According to r2SCAN, Nb8AsP7 (Cmm2) (-0.8% biaxial strain in the (010) plane) has an a-axis length of 6.648 Å, a b lattice parameter of 6.765 Å, a unit cell dimension c of 11.39 Å, a density ρ of 6.710 g/cm3, a nearest-neighbor distance averaged over all atoms of 2.533 Å and a shortest P–neighbor distance in the first coordination shell of 2.522 Å.
According to DD-r2SCANH, BaPtO3 (Cmcm) has a computed band-gap energy of 2.41 eV.
At the r2SCAN level, Ta₃Cr (No. 71) (cell parameters taken from V₃Cr) shows an electronic DOS in a window of about ±0.2 eV centered on the Fermi energy of 0.700 states/eV per atom and a ⟨vF⟩ of 5.675 10⁵ m/s.
At the HSE06 level, Zn₆S₂TeSe₃ (No. 1) ([001] axis strained uniaxially by +0.75%) shows a computed Eg (direct) of 2.425 eV.